DFT results

At the rMS-RPBEl level, Sr2TeSe2 (I4/mmm) (at 3 GPa) shows a directionally averaged hole effective mass (harmonic mean) of 0.550 m₀.
According to DFT-LDA, LiIO3 (P63) (ε_[0001] = +1%, uniaxial) has a directionally averaged hole effective mass (harmonic mean) of 5.938 m₀, a strain energy per atom of 0.235 meV per atom and a longitudinal stress in uniaxial tension (+) or compression (−) of 0.642 GPa.
At the r²SCAN level, ordered Mg0.5Zn0.5S0.75Se0.25 (R3m) shows a directionally averaged hole effective mass (harmonic mean) of 0.645 m₀ and a median optical transition energy of 6.986 eV.
According to r²SCAN, Mg3SSe2 (P3m1) has a directionally averaged hole effective mass (harmonic mean) of 0.850 m₀.
According to WC, RbSrRhF6 (F-43m) (remark: doubtful) has a directionally averaged hole effective mass (harmonic mean) of 5.235 m₀.
According to DFT-LDA, CSe2 (Pnma) has a directionally averaged hole effective mass (harmonic mean) of 1.640 m₀.
At the BEEF-vdW level, K2LaNb5O15 (P4/mbm) (-2.4% biaxial strain in the (001) plane) (remark: doubtful) shows a directionally averaged hole effective mass (harmonic mean) of 2.479 m₀.
According to GGA-PBEsol, Gd2Ti2O7 (C2/m) (remark: doubtful) has a directionally averaged hole effective mass (harmonic mean) of 1.274 m₀.